Calculated properties

sulfur in-diffusion at the stepped Ru(10-15) surface (1.0 × 10¹⁴ S atoms/cm², from the preferred adsorption site to the preferred site up to 2.15 Å below the surface) was studied in rev-vdW-DF2 + harmonic transition-state theory (remark: not checked against measurements; the saddle leads to a state with a displaced host atom), where its log₁₀(k/s⁻¹) at 200 °C equals -38.6, its log₁₀(k/s⁻¹) at 300 °C equals -29.8 and its log₁₀(k/s⁻¹) at 400 °C equals -23.5.
Within PBEsol ΔSCF on r2SCAN+rVV10 geometries, a C atom (bonded to 3 H and C; 1.8 Å above the adsorbate-free surface's top heavy atom; one of 2 alike) of intact adsorbed GaEt3 on (0001) surface of β-Si3N4 with OH and NH coverages of 6.0 and 6.0 nm⁻² (adsorption density 0.67 nm⁻²) (remark: not checked against measurements; the surface is metastable, as it has a lower form) is found to have a BE(C 1s) − BE(C 1s of C bonded to 3 H and C in gaseous GaEt3) of -0.82 eV.